Calculated properties

1. low-density a-InGaZnO4 model with ρ = 4.75 g·cm⁻³, O atom (bonded to 1 In and 2 Zn; 3.92 Å from the defect) at an O vacancy holding two H (charge +2; as one H on metal and a hydroxyl; the missing O was bonded to 2 In and 1 Ga; nearest metals Ga at 1.7 Å, In at 2.0 Å, In at 2.3 Å, In at 3.6 Å and Zn at 4.6 Å): DFT (r2SCAN) (remark: such values missed their lab check; a learned potential made the glass) ¹⁷O quadrupolar coupling constant C_Q 4.54 MHz, asymmetry ηQ of the quadrupole coupling tensor 0.71
2. amorphous In-Ga-O with In:Ga = 1:1, O atom (bonded to 2 In and 1 Ga; 3.20 Å from the defect) (the higher in coupling of 2 such) at an O vacancy (charge 0; the missing O was bonded to 2 In and 1 Ga; nearest metals In at 1.6 Å, In at 1.8 Å, Ga at 2.2 Å, Ga at 3.6 Å and Ga at 3.7 Å): LAK on r2SCAN geometries (remark: such values missed their lab check; a learned potential made the glass) ¹⁷O quadrupolar coupling constant C_Q 5.76 MHz
3. amorphous In2O3 (a-In2O3), O atom (bonded to 3 In; 3.03 Å from the defect) at an O vacancy (charge +2; the missing O was bonded to 3 In; nearest metals In at 2.2 Å, In at 2.4 Å, In at 2.6 Å, In at 3.2 Å and In at 3.6 Å): HSE06 on r2SCAN geometries (remark: such values missed their lab check; a learned potential made the glass) ¹⁷O quadrupolar coupling constant C_Q 5.91 MHz